First-principles data

[scalar-relativistic LDA] Sn + Ba system (two neutral atoms in free space), lowest electronic state found, classical scattering by the repulsive part of the potential, by centre-of-mass energy (remark: not checked against measurements): elastic momentum-transfer cross section Q_m at 100 eV = 6.03 Å², elastic momentum-transfer cross section Q_m at 300 eV = 3.77 Å², elastic momentum-transfer cross section Q_m at 1000 eV = 2.11 Å², elastic momentum-transfer cross section Q_m at 3000 eV = 1.13 Å²
[r2SCAN] amorphous oxide with a metal composition of In:Ga:Zn = 4:1:1, In atom (bonded to 5 O; 3.78 Å from the defect) at an O vacancy (charge +2; the missing O was bonded to 3 In and 1 Ga; nearest metals Ga at 2.1 Å, In at 2.5 Å, In at 2.5 Å, In at 2.6 Å and Zn at 2.8 Å) (remark: not checked against measurements; a learned potential made the glass; without the cell's charged background, about 0.2 eV higher per unit of positive charge; with the core hole its sign may differ): In 1s binding energy shift in the initial-state approximation, relative to the In mean in the pristine film = 0.32 eV, initial-state contribution to the In 1s binding energy shift, referenced to the same atom with no defect present = 0.21 eV
[PBEsol] SiO2(101) (α-cristobalite, 4.9 single silanols/nm²), band of the wag of CH2 bonded to C and Si (mixed with the rock of CH3 bonded to C; one mode per cell) at the reacting site after the step O-H* + Si(nPr)(OMe)3 → O-Si(nPr)(OMe)2* + MeOH, 1.6 nm² cell (remark: such values missed their lab check in r2SCAN+rVV10; the product may have lower forms): ν̃_harm = 1191 cm^-1
[transition-state theory on optB88-vdW//r2SCAN+rVV10 (no better than guessing on published processes)] uncovered W(110) vs. NH2/NH-terminated amorphous Si3N4 (4.3 and 4.3 per nm² respectively), initial uptake of HfCl4 after the inhibitor (dimethylamino)dimethyl(octyl)silane (100 Pa; a full layer wherever it stays), precursor at 10 Pa (remark: r2SCAN+rVV10 missed its lab check on sticking probabilities; first steps on ideal surfaces, not a film's selectivity; one patch of a glass that a learned potential made; the slab has a lower form; this approach missed its lab check on selectivity; uptake on Si3N4 may be too high; uptake on W(110) is rough): log10 of the ratio of the uptake rate on W(110) to that on Si3N4 at 150 °C = -4.4, log10 of the ratio of the uptake rate on W(110) to that on Si3N4 at 250 °C = -5.3
[DD-PBE0] F on O's site in amorphous In-Ga-Zn oxide (In:Ga:Zn = 4:2:3), at an O site originally bonded to Ga at 1.85 Å, In at 2.09 Å, In at 2.14 Å, Fermi level at the conduction band minimum, against ½F2 and ½O2 (remark: a learned potential made the glass; not checked against measurements; one site in one model): defect formation energy E^f[X^q] for q = +1 = -0.71 eV, defect formation energy E^f[X^q] for q = -1 = -0.09 eV
[r2SCAN] zinc-blende AlP (space group F-43m), interstitial B (remark: this charge state isn't settled): Q_Bader(B), q = -1 = -1.31 e
[r2SCAN on r2SCAN+rVV10 geometries] amorphous Al2O3 surface at a coverage of 7.2 OH per nm², O atom (bonded to 2 H, and to Al of the surface; donating an H bond to O) of intact adsorbed H2O, coverage 0.90 per nm² (remark: one small patch, and a learned potential made the glass; the surface is metastable, as it has a lower form): Bader effective charge of oxygen in the ground state = -1.36 e, Q_Bader of O (final state, incl. core-hole charge) = -1.01 e, core-hole-induced increase in the adsorbate's Bader electron count (overestimates CT) = 0.19
[PBE0-D3(BJ)//ωB97X-D3(BJ)] gas-phase ion-pair formation e⁻ + Ti(SiMe3)Cl3 → TiCl3⁻ + SiMe3⁺ + e⁻ (remark: not checked against measurements): thermodynamic energy threshold E_thr at 0 K = 6.03 eV
[HSE06 on r2SCAN geometries] amorphous oxide with a metal composition of In:Ga:Zn = 1:3:6, Zn atom (bonded to 5 O at 1.90 to 2.19 Å), defect-free, quenched sample 3 (remark: such values missed their lab check; a learned potential made the glass): ⁶⁷Zn NMR quadrupolar coupling parameter C_Q = 26.0 MHz
[PBE0-D3(BJ) on r2SCAN+rVV10 geometries] hydrogenated amorphous silicon nitride (SiN:H) with 20% H (modelled as Si44N62H26), one NO molecule, at one cell's bottleneck, centred 0.99 Å from the nearest atom of the undisturbed glass, closest contact N to Si 1.99 Å (remark: not checked against measurements; the glass is a bond-switching model; the search can miss sites where the gas takes an electron or reacts; for the intact gas, which may also react with the glass; the gas reacts beyond the saddle; the gas is partly an ion, which semilocal DFT favours; some of the gas's spin passes to the glass): gas permeation barrier, taken as the maximum insertion energy along the easiest path through the glass with respect to the free gas = 4.12 eV, diffusion barrier (highest point on the lowest-barrier path through the glass, relative to the lowest-energy site) = 4.05 eV
[ωB97X-D3(BJ)] gaseous SnCpCl3⁻, doublet, anion of: trichloro(cyclopentadienyl)tin: ZPE = 2.325 eV
[r2SCAN molecular dynamics] F- and NH-containing amorphous Si3N4 after atomic rearrangement, one impact of a neutral 50 eV Ar atom, incident along the normal, on a line that passes 1.77 Å from H 0.7 Å above the top and 1.30 Å from N at the top, slab at 0 K, depths below the host's highest atom, negative above it (remark: one trajectory, not a mean; a learned potential made the glass): instantaneous separation r between the projectile and its nearest neighbour at 0.8 fs = 3.04 Å, instantaneous separation r between the projectile and its nearest neighbour at 5 fs = 2.54 Å, instantaneous separation r between the projectile and its nearest neighbour at 9.2 fs = 2.14 Å, instantaneous separation r between the projectile and its nearest neighbour at 13.5 fs = 1.83 Å, instantaneous separation r between the projectile and its nearest neighbour at 18.2 fs = 1.75 Å, instantaneous separation r between the projectile and its nearest neighbour at 23.7 fs = 1.55 Å
[r2SCAN-D4//ωB97X-D3(BJ)] prereaction complex for the Si(OCH3)2(CH2CH2CH3)(OSiF(OSiH3)2) + CH3OH channel of the gas-phase Si(OCH3)3(CH2CH2CH3) + SiF(OH)(OSiH3)2 reaction, singlet; second reactant: a molecular model of a silanol beside a fluoride; surface modeled: silica (remark: not checked against measurements): 298 K enthalpy referenced to the isolated reactants = -53.7 kJ/mol
[unimolecular rate theory on r2SCAN-D4//PBE0-D3(BJ)] gaseous Sc(MeCp)3, 10 Pa in 100 Pa of N2 (remark: the same calculation in ωB97M-V missed its lab check on main-group rates; faster routes may be missing): log₁₀ k_uni,tot (s⁻¹), upper bound for one-step decomposition at T = 100 °C = -8.9, log₁₀ k_uni,tot (s⁻¹), upper bound for one-step decomposition at T = 200 °C = -4.4, log₁₀ k_uni,tot (s⁻¹), upper bound for one-step decomposition at T = 300 °C = -1.4, log₁₀ k_uni,tot (s⁻¹), upper bound for one-step decomposition at T = 400 °C = 0.8, temperature where the upper bound to the summed rate of one-step unimolecular decomposition pathways equals 0.01 s⁻¹ = 275 °C
[r2SCAN] MoSi2 (molybdenum disilicide) (space group I4/mmm, no. 139), point defect Mn_Mo (remark: not checked against measurements; it's magnetic in only some functionals): relative formation energy of Mn (most stable site = 0) under extreme Mo-rich conditions, at which a native defect forms at no energy cost = 3.60 eV, relative formation energy of Mn (most stable site = 0) under extreme Si-rich conditions, at which a native defect forms at no energy cost = 0.00 eV, formation energy above that of the most favorable Mn site, for chemical potentials at the middle of their allowed range = 0.00 eV
[HSE06 on r2SCAN geometries] amorphous InGaZnO4 of low density (5.24 g/cm³), Ga atom (bonded to 4 O; 3.35 Å from the defect) at an O vacancy holding two H (charge 0; as two H on metals; the missing O was bonded to 2 In and 2 Zn; nearest metals Zn at 2.1 Å, In at 2.2 Å, Zn at 2.6 Å, In at 3.2 Å and Ga at 3.4 Å) (remark: such values missed their lab check; a learned potential made the glass; includes a lasting rearrangement of the glass): ⁷¹Ga QCC (C_Q) = -15.6 MHz
[LDA] Al-doped, O-deficient anatase TiO2 (2 Al_Ti + 1 V_O in 8 f.u.), lowest arrangement found, (001) film at -2% biaxial strain, space group P1, the ideal anatase cell's axes a ≤ b (remark: the same calculation in PBEsol on the r2SCAN+rVV10 structure missed its lab check; the anatase cell is partly reconstructed; functionals give different forms of the anatase cell): optical dielectric constant along the a axis = 5.99, bb component of the electronic dielectric tensor = 6.07, electronic (ion-clamped) permittivity along c = 5.94
[r2SCAN-D4//ωB97X-D3(BJ)] gaseous FeH(CO)3⁺, triplet, cation of: tricarbonylhydridoiron (remark: the singlet is spin-contaminated, so the true gap is probably about twice this): E(singlet) − E(triplet) = 0.31 eV
[HSE06 ΔSCF on r2SCAN+rVV10 geometries] bare Si(100) in the p(2×2) buckled-dimer reconstruction, surface Si atom (bonded to 3 Si, and to O of the adsorbate; 0.4 Å below the adsorbate-free surface's top heavy atom) beside intact adsorbed HCOOH, coverage 0.85 per nm² (remark: at best metastable, as a reacted form is lower): Si 2p3/2 core-electron binding energy (CEBE) from the adsorbate-free substrate's vacuum level on a scale anchored to one measured line = 104.91 eV, Si 2p3/2 binding energy shift relative to the substrate peak = 0.61 eV
[r2SCAN with HSE06 band edges] B4C (boron carbide) (space group Cm, no. 8), point defect Co_i (remark: a lower state may be missing): zero-phonon line (ZPL) for electron capture at q = +1 = 2.22 eV, relaxation energy E_rel (electron capture, initial charge +1) = 0.34 eV, mean phonon energy ħω for electron capture at q = +1 = 73 meV, lower bound on the HR factor for electron capture at charge +1 = 4.6, classical barrier for nonradiative electron capture in the +1 charge state = 2.64 eV, spectral width of the emission at room temperature (e⁻ capture, initial q = +1) = 0.39 eV
[harmonic transition-state theory on RPBE//rev-vdW-DF2] Al(acac)Cl2* → AlCl2* + acac* on the Al/Rh-terminated RhAl(110) surface, acac: acetylacetonate (remark: DFT didn't follow the whole path): base-10 logarithm of the per-site reverse rate constant in s⁻¹ at 300 °C and unit coverages = 9.7, log10 of the reactive uptake coefficient per gas-surface collision at T = 300 °C = -17.8
[harmonic transition-state theory on rev-vdW-DF2] Si3H8(ads) → SiH3SiHSiH3(ads) + H(ads) on Si-terminated TaSi2(10-12) (remark: this method missed its lab check on barriers; an adsorbate has partly split; the barrier may be too low, as DFT didn't follow the whole path; it probably has a faster way to split): base-10 logarithm of the per-site reverse rate constant in s⁻¹ at 300 °C and unit coverages = 4.7
[ωB97M-V//ωB97X-D3(BJ)] gaseous RuBr2⁺, quartet, cation of: ruthenium dibromide (remark: a ground state's spin is unsure): quartet-to-sextet electronic energy change = 0.16 eV
[r2SCAN+rVV10] NH2 over Mo(110) half covered by a (2×1) O adlayer in threefold hollows, coverage 0.89 per nm², intact: shortest N(adsorbate)-Mo(surface) bond length = 2.17 Å, largest change in d(N–H) from the free to the adsorbed molecule = -0.008 Å
[HSE06 on r2SCAN geometries] a-Ga2O3, O atom (neighbours Ga at 1.90 Å (which has 4 O), Ga at 1.99 Å (4 O), Ga at 2.08 Å (6 O), Ga at 2.09 Å (5 O); 2.26 Å from the defect) at an O vacancy (charge +1; the missing O was bonded to 3 Ga; nearest metals Ga at 1.7 Å, Ga at 1.9 Å, Ga at 2.0 Å, Ga at 3.1 Å and Ga at 3.4 Å) (remark: a learned potential made the glass; this form is never the stable one in HSE06): local s spin magnetization inside the PAW sphere = 0.017 electrons, atomic p spin population (PAW sphere) = 0.090 electrons
[HSE06] wurtzite GaN (space group P63mc), vacancy of Ga next to a vacancy of N, net spin 0 μB at charge 0 and 1 μB at charge -1: transition level ε(0/−) measured from the VBM = 1.54 eV, transition level ε(0/−) measured down from the CBM = 1.67 eV
[HSE06] CaCu2Ge2 (space group I4/mmm, no. 139), r2SCAN structure: Sharvin conductance per unit area through the (001) plane = 0.690 ×10¹⁵ S/m², Sharvin conductance per unit area through the (100) plane = 0.539 ×10¹⁵ S/m², Sharvin conductance per unit area through the (110) plane = 0.541 ×10¹⁵ S/m², Sharvin conductance per unit area through the (101) plane = 0.571 ×10¹⁵ S/m², Sharvin conductance per unit area through the (111) plane = 0.555 ×10¹⁵ S/m²
[optB88-vdW//rev-vdW-DF2] cyclo[C(C(C)(CH2))CHCHC(CH2)CHCH]* → cyclo[C(C(C)(CH))CHCHC(CH2)CHCH]* + H* on Ru(0001) (remark: the same calculation in rev-vdW-DF2 missed its lab check): forward activation barrier from the adsorbed reactant = 0.85 eV
[PBEsol ΔSCF on r2SCAN+rVV10 geometries] hydroxylated monoclinic HfO2 (-111) facet with 2.3 terminal OH and 2.3 μ-OH groups per nm², F atom (bonded to Cl, and to Hf of the surface) of intact adsorbed ClF3, coverage 0.76 per nm² (remark: its lab check passed, but had no case like this; partly dissociated, with a bond stretched by over 18%; at best metastable, as a reacted form is lower; less sure, as electrons probably drifted into a level that the hole pulls down): F 1s core-electron binding energy (CEBE) from the adsorbate-free substrate's vacuum level on a scale anchored to one measured line = 690.78 eV
[RPBE ΔSCF on r2SCAN+rVV10 geometries] pristine Co(0001), surface Co atom (bonded to 9 Co, and to F of the adsorbate; level with the adsorbate-free surface's top heavy atom; one of 6 alike) beside reacted ClF3 (split into Cl (on Co) and 3 × F (on Co)), coverage 1.19 per nm² (remark: its lab check passed, but had no case like this; its calibration, in a metal, may not carry over; other products may be lower; about the mean of a spin-split line): Co 2p3/2 binding energy (referenced to the Fermi level, calibrated to one measured line) = 778.13 eV
[RPBE+D4] interstitial H at the coincidence interface of C54 TiSi2(001) with two sheets of graphene, one solute atom per 0.59 nm², matched at 1:4 surface cells, rotated by 0.1°, graphene strained by -2.8% and -3.4%, with a the shortest axis and c the longest (remark: the same calculation in r2SCAN missed its lab check; an idealized interface, with no sites tried inside the graphene): Rice-Wang embrittlement energy per solute atom, signed negative for embrittlers and positive for cohesion enhancers, solute ending up on the TiSi2 fracture surface = -0.32 eV
[r2SCAN+rVV10] a shorted capacitor of polar (Pca21) Hf0.5Zr0.5O2 (111) between Ru(0001) electrodes, 6 cation planes thick, ordered alloy, hcp Ru strained to fit the film, abrupt single-domain model, polarization counted from cubic fluorite, with Si in place of all the outermost cations at its top interface, polarized away from the top interface (remark: not checked against measurements; the film became distorted at an interface): out-of-plane electric field E_z inside the film (negative if antiparallel to P) = 1.9 MV/cm